Calculated properties

rVV10 predicts that a neutral Mo vacancy (site 2 of 4) in Mo2S3Se (space group R3m) (36-atom cell) has a calculated electronic gap between occupied and empty levels of 0.000 eV.
DFT-LDA predicts that Hf6CN5 (space group No. 10) has an electronic density of states near the Fermi level (within about 0.4 eV) of 0.260 states/eV per atom.
HSE predicts that the (11-20) facet of AlCoRh2 (space group No. 156) (d_slab = 4.0 Å) has a net magnetic moment μ of 0.92 μB/atom.
HSE gives Pd4NiPt4 (space group I4/mmm) (remark: doubtful) a formation energy of -0.15 eV/atom.
revPBE0 gives Si substituting for N (site 2 of 6) in In2GaAl3N6 (space group Pm) (16.7% Si) (remark: doubtful) a total spin moment per cell of 0.500 μB and a maximum site-projected spin moment of 0.206 μB.
r²SCAN gives neutral antisite Ti on the Nb sublattice (TiNb) in NbTi4CN4 (space group No. 139) (simulation box of 50 atoms) an electronic density of states near the Fermi level (within about 0.4 eV) of 0.409 states/eV per atom.
GGA-PBEsol gives Cu2B2S2TeSe (space group No. 5) a polycrystalline transverse sound velocity of 3.046 km/s and a Debye temperature from elastic wave velocities of 400.9 K.
HSE gives an ultrathin sheet of CrSnInF6 (space group No. 143) (2L) a net magnetic moment μ of 0.33 μB/atom.
r2SCAN+D3(BJ) predicts that a C dopant on an O site (CO) (site 1 of 5) in triclinic CaGe2O5 (1/20 substitution) has a substitutional energy of 7.62 eV.
r²SCAN predicts that Cs3K2AuAs2 (space group R-3m) has an average volume per atom of 36.5 A^3/atom.
r²SCAN predicts that a Fe dopant on a Rh site (FeRh) in NiRh2Sc (space group No. 123) (1/16 substitution) has a substitutional energy of 0.72 eV.
vdW-DF3-opt1 predicts that the (100) facet of Cu8Ge (space group No. 139) (d_slab = 3.8 Å) has a calculated E_g of 0.00 eV.
GGA-PBEsol gives CaSrBa2SeS3 (space group No. 6) a B_0 of 49 GPa.
EAM (force field) predicts that Co3TaTi2 (space group No. 123) (remark: doubtful: it relaxed to a cell whose proportions differ from the given one's by over 8%) has a B_0 of 145 GPa.
MACE-MPA-0 (machine-learned potential) predicts that Sc5Sb3AsS (space group No. 44) has a polycrystalline transverse sound velocity of 2.894 km/s and a Debye temperature from elastic wave velocities of 335.5 K.
r2SCAN+SOC predicts that an Au dopant on an Ir site (AuIr) (site 2 of 4) in InIr8La3 (space group No. 8) (1/24 substitution) (remark: doubtful: it includes the strain energy of another functional's geometry) has a substitutional energy of -0.28 eV.